Computed values

YB2 in I4/mmm; PBEsol; energy of formation 0.38 eV per atom
HfIrRhNi in Pmmm; RPA@r2SCAN; energy of formation -0.69 eV per atom
KFePb2O6 in R3; PBEsol (remark: not the ground state); energy of formation -1.14 eV per atom
Ba2PtZnN in P4/mmm; SevenNet-l3i5 (machine-learned potential); energy of formation -0.50 eV per atom
Nb6RuAlC4 in P-6m2; PBEsol; energy of formation -0.55 eV per atom
MoNi2Si2 in P4/mbm; LDA (remark: doubtful: it includes the strain energy of another functional's geometry); energy of formation -0.52 eV per atom
GaAlPSb in Pmc21; PET-OMAD-S (machine-learned potential); energy of formation -0.25 eV per atom
TaIr2Ga in I4/mmm; HSE06; energy of formation -0.79 eV per atom